formula	case	method	remark	Ga 1s binding energy shift without final-state effects, relative to the Ga average in the defect-free film [eV]	Ga 1s BE shift (initial state only, same atom, defective minus pristine) [eV]
low-density amorphous InGaZnO4 (4.75 g/cm³)	Ga atom (bonded to 4 O; 3.57 Å from the defect) at an O vacancy holding one H (charge -1; as H on metal; the missing O was bonded to 2 In, 1 Ga and 1 Zn; nearest metals Ga at 1.7 Å, Zn at 2.6 Å, In at 2.6 Å, In at 3.0 Å and Zn at 3.4 Å)	r2SCAN	not checked against measurements; a learned potential made the glass; it may ionize in a larger cell; metals trap two of the electrons, and in HSE06 such forms are almost never as stable as charge +1; includes a lasting rearrangement of the glass; without the cell's charged background, about 0.2 eV higher per unit of positive charge; with the core hole its sign may differ	-0.20	0.18